Simulation summary

## ordered Ag2Cu2TiSe0.5S3.5 [C2], near pair
PBEsol results
E(pair) − E(isolated defects): -0.004 eV

## Pb2Se5 [P1], neutral native lead interstitial (Pb_i), in the lead-rich limit, using a cell of 35 atoms
HSE06 results
defect formation enthalpy ΔHf: -0.14 eV

## Ag2Cu3 [I4/mmm]
PBEsol results
C33: 148.2 GPa
C44: 74.93 GPa
Poisson's ratio (Voigt–Reuss–Hill average): 0.386
longitudinal acoustic velocity (polycrystalline average): 4.354 km s⁻¹
polycrystalline transverse sound velocity: 1.875 km s⁻¹
ΘD (elastic): 264.9 K

## MnNiSTe [R3m], sheet, 2 layers
rVV10 results
cleavage energy Ecl: 0.50 J/m²